{"formula": "Ru3IrO8", "sg": "C2/m", "case": "-1.5% (001) biaxial strain", "xc": "r²SCAN", "longest distance from Ru to its first shell of neighbours [Å]": 1.984, "strain normal to the (001) plane [%]": 2.186}
{"formula": "rhombohedral GaF3", "case": "constrained to the AlF3 lattice", "lab value": "unstrained GaF3 (R-3c): band gap 9.8 eV", "xc": "GGA-PBEsol", "calculated band gap [eV]": 4.83}
{"formula": "SbInNi2O6", "sg": "R3", "case": "+2% (0001) biaxial strain", "xc": "SevenNet-l3i5 (machine-learned potential)", "energy relative to the unstrained cell [meV/atom]": 7.979, "mean in-plane stress, positive in tension [GPa]": 5.510}
{"formula": "WMo3O12", "case": "sheet", "xc": "LDA", "remark": "doubtful", "electron affinity [eV]": 7.65}
{"formula": "GeHf2O6", "sg": "C2", "xc": "GGA-PBEsol", "remark": "doubtful", "hole mass (harmonic mean over directions) [m_e]": 4.149}
{"formula": "PHF2", "sg": "P212121", "xc": "r2SCAN+D3(BJ)", "calculated smallest direct gap [eV]": 3.434}
{"formula": "Sb2Te3", "sg": "R-3m", "lab value": "formation enthalpy -56.5 kJ/mol (rhombohedral, 298 K)", "xc": "LDA", "remark": "doubtful: it includes the strain energy of another functional's geometry", "formation energy [eV per atom]": -0.11}
{"formula": "W3MoSe8", "sg": "P-6m2", "xc": "GFN1-xTB (tight binding)", "elastic constant C33 [GPa]": 76.30, "elastic constant C44 [GPa]": 13.66}
{"formula": "GaScN2", "sg": "C2/m", "xc": "GGA-PBE", "volume [Å³ per atom]": 10.8}
{"formula": "tausonite (SrTiO3)", "case": "-1% [001] uniaxial strain", "lab value": "unstrained SrTiO3 (perovskite, Pm-3m): density 5.12 g/cm³ (from unit-cell volume)", "xc": "GGA-PBEsol", "density [g/cm³]": 5.181, "mean distance to the nearest neighbour [Å]": 2.101, "shortest distance from Sr to its first shell of neighbours [Å]": 2.744, "longest distance from Sr to its first shell of neighbours [Å]": 2.761, "mean transverse strain [%]": 0.233}
{"formula": "ScAgC2", "sg": "P4/nmm", "case": "P = 2 GPa", "xc": "GGA-PBE", "density of states within about 0.2 eV of the Fermi level [states/eV per atom]": 0.210}
{"formula": "Y3Sc2InN6", "sg": "P2/m", "case": "-0.75% [100] uniaxial strain", "xc": "GGA-PBEsol", "mean electron effective mass [electron masses]": 0.24}